Simulation summary

Compound	Space group	System	Functional	Remark	Result
zinc-blende GaP	No. 216	Pt-for-Ga substitution, net charge -2, electron spin 1/2, roughly Cs local symmetry	DD-PBE0 on HSE06 geometries	-	summed spin population Σρ(Ga) 0.15 electrons; summed spin population Σρ(P) 0.47 electrons; summed spin population Σρ(Pt) 0.38 electrons
wurtzite GaN	P63mc	In on Ga's site next to Zn on Ga's site, charge 0, spin 1/2, about Cs symmetry	r²SCAN on HSE06 geometries	-	summed spin population Σρ(Ga) -0.03 electrons; summed spin population Σρ(In) 0.00 electrons; summed spin population Σρ(N) 0.99 electrons; summed spin population Σρ(Zn) 0.04 electrons
HfZrO₄	No. 7	Ga-for-Hf substitution complexed with a Ta-for-Hf substitution, polar o-phase, (001) planes stacked Hf/Zr/Hf/Zr, q = +1, spin state S = 1/2, local symmetry ~C1	hybrid DFT (HSE06)	a lower, rearranged state exists	summed spin population Σρ(Ga) -0.01 electrons; summed spin population Σρ(Hf) -0.01 electrons; summed spin population Σρ(O) 1.03 electrons; summed spin population Σρ(Ta) 0.00 electrons; summed spin population Σρ(Zr) -0.01 electrons